{"compound": "Cs₄Pb₃GeBr₁₂", "space_group": "No. 229", "method": "r²SCAN", "conduction-band effective mass [m0]": 0.21}
{"compound": "cubic VC", "method": "AM05", "elastic stiffness c44 [GPa]": 197.8, "isotropic Poisson ratio (VRH)": 0.215, "aggregate compressional wave velocity V_P [km s⁻¹]": 10.27, "polycrystalline transverse sound velocity [km s⁻¹]": 6.181, "elastic Debye temperature θ_D [K]": 987.7, "experiment": "Poisson's ratio 0.22 (cubic)"}